r²SCAN0 run on Mg3HgSe4 in P-43m, (111)-plane biaxial strain: +1.6% finished: calculated band gap = 3.0 eV
PBEsol run on CaScCu2Ge2 in P-3m1 finished: elastic stiffness constant C33 = 101.2 GPa, elastic stiffness constant C44 = 40.76 GPa, Poisson's ratio (Voigt–Reuss–Hill average) = 0.229, longitudinal wave velocity of the polycrystalline aggregate = 5.173 km/s, polycrystalline transverse sound velocity = 3.066 km/s, θ_D from elastic constants = 387.8 K
SOGGA run on KAgCaSeS in P-1 finished: CBM effective mass = 0.65 m₀
PBEsol run on CdMnS2 in Pmm2 (remark: not the ground state; without LO-TO splitting) finished: highest Γ-point phonon frequency = 305 cm^-1